Calculated properties

WNiBe [Pnma] by r2SCAN meta-GGA => average volume per atom 10.9 Å3/atom
HgSn2As2(01-11) surface [P-3m1] by r²SCAN+rVV10 => work function 4.49 eV
double perovskite Ba2ZnUO6(111) surface, another termination by r2SCAN meta-GGA (remark: may be polar) => surface energy γ 1.38 J/m²
Co5AsO8 [C2/m] by r²SCAN+U => net spin moment 0.00 μB/atom
V6IrSi [Pm-3] by revTPSS => theoretical density 8.39 g cm⁻³, DOS at EF 1.09 per eV per atom
Ba6Si [Cmcm] by r2SCAN meta-GGA => theoretical density 3.65 g cm⁻³, cohesion energy 2.57 eV per atom, DOS at EF 0.74 per eV per atom
TiMo4Ga2 [Pmm2] by r2SCAN meta-GGA => net spin moment 0.00 μB/atom
NaAgFe2S4 [Pc] by r2SCAN meta-GGA => ΔE vs. competing phases 11 meV/atom, cohesion energy 3.80 eV per atom
YCoHfN3 [C2/m] by r2SCAN meta-GGA => maximum local magnetic moment 2.10 μB, saturation magnetisation μ_0M_s 0.49 T
Ba6In4NOClF24 [Pm], start: r²SCAN by derived from DFT (r²SCAN) => starting DFT (r2SCAN) gap for G0W0 1.03 eV
Mg4Si [P4/nmm] by r2SCAN meta-GGA => average volume per atom 21.9 Å3/atom
MgIrAs2Se6 [Pbca] by r²SCAN+rVV10 => average volume per atom 21.4 Å3/atom